compound	system	method	remark	quadrupole coupling C_Q of ¹⁷O [MHz]
glassy InGaZnO₄	O atom (bonded to 1 In, 1 Ga and 2 Zn at 1.84 to 2.42 Å), defect-free quenched configuration #8	HSE06 on r2SCAN geometries	such values missed their lab check; a learned potential made the glass	3.98